DFT results

Crystal  Symmetry  Case  Method  Lowest q = 0 optical phonon frequency ν_opt (minus sign if imaginary) [cm-1]
delafossite CuInO2  R-3m  +0.75% biaxial strain in the (0001) plane  PET-OMAD-S (machine-learned potential)  117.3
elemental antimony (Sb)  -  nanosheet  DFT-PBEsol  164.7
omeiite (OsAs2)  -  (010)-plane biaxial strain: +1%  DFT (LDA)  126.7
Ba3TiO5  I4/mcm  -  rigid-ion Morse (force field)  61.98
ordered NiAs0.5Sb0.5  P-6m2  pressure: 4 GPa  MACE-MPA-0 (machine-learned potential)  130.0
hexagonal tripotassium antimonide  -  -  DFT-r2SCAN  39.54
ordered Sn0.5Si0.5O2  Cmmm  (010)-plane biaxial strain: -1.2%  rigid-ion Morse (force field)  -194.2
lithium gallium scandium oxide (Li2GaScO4)  C2/m  -  PET-OMat-S (machine-learned potential)  172.2